DFT results

[r2SCAN+rVV10] Si(111)-H surface, reaction SiH3CH3(g) + H* → SiH2CH3* + H2(g) (exchange with a surface group; the two bonds swap partners) at a surface Si atom, 1.15 nm² surface cell: R(Si-Si) in the transition-state geometry, new bond = 2.61 Å, R(H-H) in the transition-state geometry, new bond = 0.99 Å, TS bond length of the shorter of the two Si–H bonds that are cleaved = 1.70 Å, transition-state interatomic distance of the Si–H bond broken in the reaction, larger of two values = 1.86 Å, minimum possible magnitude of the imaginary frequency at the saddle point = 981 cm-1